First-principles data

RPBE run on intergranular iridium vacancy transport in CsCl-type IrAl along the Σ3 (111)[1-10] symmetrical tilt boundary (remark: not checked against measurements) finished: defect segregation energy with respect to bulk IrAl (negative = bound) = 1.08 eV
rev-vdW-DF2 run on ruthenium (0001) substrate carrying an adsorbed layer of atomic chlorine, 1.02 nm² surface supercell (remark: a forced packing, past saturation) finished: Φ at 12.8 adsorbates per nm² = 5.70 eV, adsorbate Bader charge, averaged over the adlayer, at 12.8 adsorbates/nm² = -0.32 e
HISS run on monoclinic HfO2 in P2_1/c, substitutional Ru impurity at the Hf site (Ru_Hf), spin-polarized, total moment 2 μB at charge state +2 and 3 μB at charge state +1 (remark: a lower electronic state was found; the host also self-traps holes; such values missed their lab check) finished: vertical optical ionization energy, hole to the valence band, initial charge state +2 = 2.20 eV
RPBE//rev-vdW-DF2 run on reaction CH2* → CH* + H* on Si-terminated ZrSi2(021) (axes c < a < b) (remark: not checked against measurements) finished: surface reaction energy ΔE, each adsorbate in its own cell = -0.29 eV
PBEsol run on diamond-cubic Ge in Fd-3m, O on Ge's site, at the measured lattice, charge -2, Cs symmetry, local vibrational mode: the 2nd highest of 2 finished: harmonic wavenumber for a supercell of 64 lattice sites with single-k-point sampling = 292 1/cm
detailed balance with unit sticking on RPBE//rev-vdW-DF2 run on CH3NCH2 adsorbed on the Si/Ti-terminated Ti5Si3(0001) surface (remark: the same calculation in rev-vdW-DF2 missed its lab check on binding energies; its magnetic state may differ from rev-vdW-DF2's; the program warned about an electronic state) finished: log10 of the thermal desorption rate constant k_des in s⁻¹ at 200 °C = 1.5, log10 of the thermal desorption rate constant k_des in s⁻¹ at 300 °C = 4.4, log10 of the thermal desorption rate constant k_des in s⁻¹ at 400 °C = 6.4
ωB97M-V//ωB97X-D3(BJ) run on gas-phase dissociative ionization e⁻ + GeMe2Br2 → GeMe2Br⁺ + Br + 2 e⁻ (remark: not checked against measurements) finished: thermochemical threshold at 0 K = 10.40 eV
DD-PBE0 run on Cl interstitial defect in amorphous Ga2O3, site where it relaxes to chloride at q = -1, with Cl–Ga bonds of 2.38 and 2.54 Å, Fermi level at the CBM, referenced to ½Cl2 (remark: a learned potential made the glass; not checked against measurements; one site in one model) finished: E_form, charge state -1 = -1.92 eV
harmonic transition-state theory on rev-vdW-DF2 run on CO(ads) → C(ads) + O(ads) on Rh(211) (remark: this method missed its lab check on barriers) finished: log10 of the forward rate constant in s⁻¹ at 200 °C = -5.8, log10 of the forward rate constant in s⁻¹ at 300 °C = -2.8, log10 of the forward rate constant in s⁻¹ at 400 °C = -0.6, log10 kb (s⁻¹ per site, unit coverages) at 300 °C = 1.6, common logarithm of the reaction probability per molecule striking the surface from the gas at 300 °C = -0.3
r2SCAN-D4//ωB97X-D3(BJ) run on gaseous C2F5I, name: pentafluoroiodoethane (remark: this method's mean absolute error is over its lab check's limit) finished: vertical ionisation energy (VIE) = 10.31 eV
r2SCAN with HSE06 band edges run on alpha-AlF3, Mo interstitial defect (Mo_i) (remark: a lower state may be missing; an unsure finite-size correction; such peaks were too low in GaN) finished: emission peak energy for radiative electron capture in charge state +3 = 4.12 eV
HSE06 run on α-Al2O3 in R-3c, substitutional As impurity at the Al site (As_Al), charge -3, spin 1/2, about C1 symmetry, nucleus: O with 4 Al at 1.83 to 2.00 Å, 2.89 Å from the atom with the most spin (remark: this charge is never the stable one) finished: p-orbital spin population in the atom's PAW sphere = 0.027 electrons
r2SCAN+rVV10 run on one Ru atom on substrate-free monolayer 1H-MoS2 with a Mo-centred vacancy including three of its first-shell S atoms (cut from the top face), at the transition state for crossing the sheet finished: deformation energy of the sheet = 0.99 eV
PBE0-D3(BJ)//ωB97X-D3(BJ) run on gas-phase electron–CrOCl3 collision process yielding the CrCl3⁺ fragment ion, a neutral O atom and 2 free electrons (remark: not checked against measurements) finished: thermochemical threshold at 0 K = 13.89 eV
r2SCAN run on Ta2N in P-31m, substitutional Au on the N site, most stable of the symmetry-inequivalent sites (remark: not checked against measurements) finished: solution energy of Au relative to bulk Au and N2 = 8.87 eV
HSE06 on r2SCAN geometries run on In2O3 (amorphous), In atom (with a share of the trapped electrons; neighbours O at 2.13, 2.19, 2.28 and 2.61 Å; nearest metal In at 3.04 Å; 1.51 Å from the defect) at an O vacancy (charge 0; the missing O was bonded to 3 In; nearest metals In at 1.5 Å, In at 1.8 Å, In at 3.0 Å, In at 3.6 Å and In at 3.7 Å) (remark: such values missed their lab check, which had only other elements; a learned potential made the glass) finished: C_Q(¹¹⁵In) = -250 MHz, quadrupole asymmetry parameter η = 0.42